DFT results

MS-B86bl run on Sc2InN3 (space group P4/nmm), (100) surface, 4.8 Å film (remark: doubtful) finished: work function = 3.61 eV
DFT-r2SCAN run on Zn2Rh2Sr (space group I4/mmm), (100)-oriented surface, thickness t = 10.6 Å finished: work function = 3.91 eV
r2SCAN+SOC run on ZnZr2N (space group Cmcm), (100)-oriented surface, thickness t = 6.5 Å (remark: doubtful: the cells may differ in a second way, such as a distortion that only some of them made, so their differences needn't come from the stated change) finished: work function = 3.40 eV
DFT-PBEsol run on Ru2WTa3, thin (101)-oriented layer, ~9 Å slab cut parallel to {310} of the cubic parent structure, with Pt occupying the outermost Ru sites finished: work function = 4.70 eV
TM run on Ga4AgCa (space group C2/m), (110)-oriented surface, thickness t = 5.1 Å finished: work function = 3.66 eV
DFT-PBEsol run on PrCd2, (10-10) film, about 9 Å thick, with Li for the outermost Cd finished: work function = 3.46 eV
DFT-HSE06 run on AgAuLaGe2 (space group I-4m2), (100)-oriented surface, thickness t = 6.5 Å finished: work function = 3.88 eV
DFT (LDA) run on In6Y2La (space group P6/mmm), (10-10)-oriented surface, thickness t = 14.7 Å finished: work function = 4.31 eV
DFT-r2SCAN run on CaSr8Ba6 (space group R-3), (10-11)-oriented surface, thickness t = 8.6 Å finished: work function = 2.31 eV
DFT-r2SCAN run on Ag8Y3 (space group C2/m), (001)-oriented surface, thickness t = 10.9 Å finished: work function = 3.98 eV
DFT (LDA) run on Ru2Co3 (space group Immm), (110) surface, 8.4 Å film finished: work function = 5.30 eV
HISS run on Mn2Ge (space group P63/mmc), (10-10) surface, 14.2 Å film (remark: doubtful) finished: work function = 4.14 eV
DFT-r2SCAN run on Rh3FeSc4 (space group I4/mmm), (100)-oriented surface, thickness t = 11.2 Å (remark: doubtful: the cell isn't fully relaxed) finished: work function = 4.05 eV
r2SCAN+SOC run on GaRh2V (space group P4/mmm), (110)-oriented surface, thickness t = 5.9 Å finished: work function = 4.63 eV
DFT-PBEsol run on SnNiSc, thin (100)-oriented layer, ~10 Å thick, outermost Sn replaced by Si finished: work function = 4.37 eV
rev-vdW-DF2 run on ZrAgAl (space group P63/mmc), (11-20) surface, 9.1 Å film finished: work function = 4.57 eV